When an ordered alloy formed by replacing 1 out of every 8 Al atoms with B in AlN (aluminum nitride) in P6₃mc (wurtzite structure, neutral Al7BN8 cell of symmetry P3m1, in tension along [0001], other stresses relaxed) is calculated with RPBE (remark: not checked against measurements; the structure may change to another form before the highest stress; earlier instabilities weren't tested; the guest probably rearranges at a first, lower peak), the ideal tensile strength (a later, higher peak of the true stress) is 28.4 GPa.
When ZnO in P63mc (wurtzite structure, under a constant hydrostatic tension of 2 GPa, in tension along [0001], other stresses relaxed, stress and strain counted from the hydrostatic state) is calculated with HSE06 on r²SCAN geometries (remark: not checked against measurements), the ideal tensile strength (estimated at r2SCAN's peak strain) is 23.4 GPa.
We ran RPBE on an ordered alloy with V on 1 of 16 W sites in W in Im-3m (neutral W15V cell of symmetry Pm-3m, in tension along [100], other stresses relaxed) (remark: not checked against measurements; earlier instabilities weren't tested) and found that its ideal tensile strength (first peak of the true stress) is 28.0 GPa, its engineering tensile strain at the peak stress is 15 % and its change in the ideal tensile strength from the pure host's is 2.1 %.
When tetragonal Sn (tin) in I4₁/amd (white-tin-type structure, in tension along [001], other stresses relaxed) is calculated with RPBE (remark: the same calculation in r2SCAN missed its lab check; in r2SCAN an instability sets in before the peak), the ideal tensile strength (first peak of the true stress) is 3.51 GPa.
When an ordered alloy with Sn on 1 of 16 Mo sites in Mo in Im-3m (neutral Mo15Sn cell of symmetry Pm-3m, in tension along [100], other stresses relaxed) is calculated with r²SCAN (remark: not checked against measurements; earlier instabilities weren't tested), the ideal tensile strength (first peak of the true stress) is 24.1 GPa, the engineering tensile strain at the peak stress is 12.5 % and the change in the ideal tensile strength from the pure host's is -23.7 %.
We ran RPBE on Ge3N4 in P63/m (β-Si3N4-type structure, in tension along [10-10], other stresses relaxed) (remark: the same calculation in r2SCAN missed its lab check) and found that its ideal tensile strength (first peak of the true stress) is 34.1 GPa.